Calculated properties

[r2SCAN+rVV10] La4As2PSe (P2/m): elastic constant C46 = 21.1 GPa
[r2SCAN] Rb2Be(SO4)2·2H2O (P21/c): elastic constant C44 = 9.7 GPa, elastic constant C55 = 10.2 GPa, elastic constant C66 = 13.1 GPa, elastic constant C15 = 0.5 GPa, elastic constant C25 = 0.0 GPa, elastic constant C35 = -5.7 GPa
[r2SCAN] BaMg10Au2 (Fmmm): elastic constant C11 = 70.1 GPa, elastic constant C12 = 30.7 GPa, elastic constant C13 = 24.8 GPa, elastic constant C22 = 72.7 GPa, elastic constant C23 = 36.2 GPa, elastic constant C33 = 59.6 GPa
[r2SCAN] KLiZnO2 (C2/m): elastic constant C44 = 22.1 GPa, elastic constant C55 = 39.7 GPa, elastic constant C66 = 35.3 GPa, elastic constant C15 = -2.8 GPa, elastic constant C25 = -1.1 GPa, elastic constant C35 = -7.8 GPa
[r2SCAN] Mg3Ga2S6 (R3): elastic constant C11 = 66.9 GPa, elastic constant C12 = 28.3 GPa, elastic constant C13 = 26.8 GPa, elastic constant C33 = 85.5 GPa, elastic constant C44 = 19.3 GPa, elastic constant C14 = -0.2 GPa
[r2SCAN] ZnTe2O5 (Pbcn): elastic constant C11 = 114 GPa, elastic constant C12 = 40.2 GPa, elastic constant C13 = 61.0 GPa, elastic constant C22 = 114 GPa, elastic constant C23 = 50.8 GPa, elastic constant C33 = 106 GPa
[r2SCAN+U] BaMoF6 (R-3) (remark: elastically unstable): elastic constant C11 = 6.4 GPa, elastic constant C12 = 13.9 GPa, elastic constant C13 = 6.2 GPa, elastic constant C33 = 24.2 GPa, elastic constant C44 = 8.6 GPa, elastic constant C14 = -1.0 GPa
[r2SCAN+rVV10] La3GeTe2 (Immm): elastic constant C44 = 21.1 GPa, elastic constant C55 = 63.6 GPa, elastic constant C66 = 20.9 GPa
[r2SCAN] MgMo3S4 (P-1): elastic constant C44 = 34.9 GPa, elastic constant C55 = 58.3 GPa, elastic constant C66 = 33.4 GPa, elastic constant C14 = -2.4 GPa, elastic constant C15 = 15.8 GPa, elastic constant C16 = -3.8 GPa
[r2SCAN+U] CrV(P2O7)2 (P1): elastic constant C24 = -2.3 GPa, elastic constant C25 = -4.4 GPa, elastic constant C26 = 19.2 GPa, elastic constant C34 = -2.5 GPa, elastic constant C35 = -4.7 GPa, elastic constant C36 = 31.0 GPa
[r2SCAN] Ca5C2Se (Cm): elastic constant C11 = 49.4 GPa, elastic constant C12 = 17.6 GPa, elastic constant C13 = 16.4 GPa, elastic constant C22 = 58.5 GPa, elastic constant C23 = 8.8 GPa, elastic constant C33 = 58.1 GPa
[r2SCAN+U] Ni2Fe3Nb(PO4)6 (R3): elastic constant C15 = -1.9 GPa
[r2SCAN+rVV10] α-PtO2 (P-3m1): elastic constant C11 = 422 GPa, elastic constant C12 = 110 GPa, elastic constant C13 = 41.7 GPa, elastic constant C33 = 57.2 GPa, elastic constant C44 = 29.7 GPa, elastic constant C14 = -20.0 GPa
[r2SCAN+U] Ba2LaMoO6 (C2/m): elastic constant C46 = -3.7 GPa
[r2SCAN] Cu2PdF6 (C2/c): elastic constant C11 = 73.8 GPa, elastic constant C12 = 41.0 GPa, elastic constant C13 = 31.0 GPa, elastic constant C22 = 61.0 GPa, elastic constant C23 = 15.4 GPa, elastic constant C33 = 28.5 GPa
[r2SCAN] Ba3CrN4 (Pnma): elastic constant C44 = 22.9 GPa, elastic constant C55 = 33.3 GPa, elastic constant C66 = 33.8 GPa
[r2SCAN] MnPd5Ag2 (I4/mmm): elastic constant C11 = 180 GPa, elastic constant C12 = 132 GPa, elastic constant C13 = 135 GPa, elastic constant C33 = 180 GPa, elastic constant C44 = 73.6 GPa, elastic constant C66 = 72.4 GPa
[r2SCAN+U] TiVO4 (Pmn2_1): elastic constant C11 = 332 GPa, elastic constant C12 = 119 GPa, elastic constant C13 = 106 GPa, elastic constant C22 = 342 GPa, elastic constant C23 = 152 GPa, elastic constant C33 = 196 GPa
[r2SCAN] ZrTa2C2 (Immm): elastic constant C44 = 89.1 GPa, elastic constant C55 = 171 GPa, elastic constant C66 = 138 GPa
[r2SCAN] Ni3Pt (C2/m): elastic constant C44 = 127 GPa, elastic constant C55 = 101 GPa, elastic constant C66 = 83.9 GPa, elastic constant C15 = 5.8 GPa, elastic constant C25 = 24.6 GPa, elastic constant C35 = -46.2 GPa
[r2SCAN] K2PaF7 (C2/c): elastic constant C11 = 72.6 GPa, elastic constant C12 = 26.5 GPa, elastic constant C13 = 31.3 GPa, elastic constant C22 = 62.4 GPa, elastic constant C23 = 18.0 GPa, elastic constant C33 = 76.7 GPa
[r2SCAN] La2YPdPt2Sn3 (Amm2): elastic constant C44 = 46.8 GPa, elastic constant C55 = 43.6 GPa, elastic constant C66 = 57.8 GPa
[r2SCAN] Y2Pt2Al (C2/c): elastic constant C11 = 195 GPa, elastic constant C12 = 88.2 GPa, elastic constant C13 = 83.9 GPa, elastic constant C22 = 161 GPa, elastic constant C23 = 93.7 GPa, elastic constant C33 = 155 GPa
[r2SCAN] CaLa2GaO (P4/mmm): elastic constant C11 = 138 GPa, elastic constant C12 = 28.4 GPa, elastic constant C13 = 40.5 GPa, elastic constant C33 = 108 GPa, elastic constant C44 = 43.7 GPa, elastic constant C66 = 27.6 GPa
[r2SCAN+rVV10] β-ZrNI: elastic constant C11 = 163 GPa, elastic constant C12 = 59.3 GPa, elastic constant C13 = 13.7 GPa, elastic constant C33 = 51.8 GPa, elastic constant C44 = 10.4 GPa, elastic constant C14 = 2.3 GPa
[r2SCAN+rVV10] C9H12LiNO3 (P-1): elastic constant C44 = 2.2 GPa, elastic constant C55 = 10.4 GPa, elastic constant C66 = 2.4 GPa, elastic constant C14 = -1.4 GPa, elastic constant C15 = -3.2 GPa, elastic constant C16 = -0.2 GPa
[r2SCAN] Ca2Ni4AlGe3 (P-4m2): elastic constant C11 = 162 GPa, elastic constant C12 = 53.5 GPa, elastic constant C13 = 96.0 GPa, elastic constant C33 = 146 GPa, elastic constant C44 = 54.0 GPa, elastic constant C66 = 36.6 GPa
[r2SCAN] Zr3NbIn2 (Cmmm): elastic constant C11 = 183 GPa, elastic constant C12 = 52.4 GPa, elastic constant C13 = 90.0 GPa, elastic constant C22 = 192 GPa, elastic constant C23 = 93.0 GPa, elastic constant C33 = 143 GPa
[r2SCAN] ScFeZn11 (C2/m): elastic constant C46 = -4.3 GPa
[r2SCAN] ZrGa3 (I4/mmm): elastic constant C11 = 200 GPa, elastic constant C12 = 95.7 GPa, elastic constant C13 = 48.6 GPa, elastic constant C33 = 200 GPa, elastic constant C44 = 83.8 GPa, elastic constant C66 = 125 GPa
[r2SCAN] Nb2CoGe (P21/m): elastic constant C11 = 325 GPa, elastic constant C12 = 103 GPa, elastic constant C13 = 102 GPa, elastic constant C22 = 281 GPa, elastic constant C23 = 167 GPa, elastic constant C33 = 240 GPa
[r2SCAN] BaTe3O8 (C2/c): elastic constant C11 = 58.1 GPa, elastic constant C12 = 18.5 GPa, elastic constant C13 = 20.8 GPa, elastic constant C22 = 49.1 GPa, elastic constant C23 = 30.2 GPa, elastic constant C33 = 143 GPa